MACE-MPA-0 (machine-learned potential) predicts that Ru3AgCu2 (space group P3m1) has a bulk modulus B0 of 179 GPa.
r2SCAN predicts that BaIn (space group Pm-3m) has a volume per atom of 38.8 Å³/atom.
PBEsol predicts that Be2Ge (space group Fm-3m) has a volume per atom of 12.6 Å³/atom.
PBEsol gives HgGeBi2 (space group I-42d) (under uniaxial strain of +0.8% in the [110] direction) a DOS within ~0.2 eV of EF of 0.188 states/eV per atom, an elastic strain energy of 0.260 meV per atom and a uniaxial stress σ (positive in tension) of 0.304 GPa.
vdW-DF2 gives Pb3Sn2HgS6 (space group C2/m) a mh* (harmonic average over directions) of 0.267 mₑ.
r2SCAN predicts that CuGeF6 (space group P-1) has a calculated bandgap energy of 1.03 eV.
MS2 gives LiYbTe2 (space group Fd-3m) a mh* (harmonic average over directions) of 0.367 mₑ.
r2SCAN+rVV10 gives PbSnS2 (space group Amm2) (-0.5% biaxial strain in the (001) plane) a calculated direct band gap of 1.117 eV.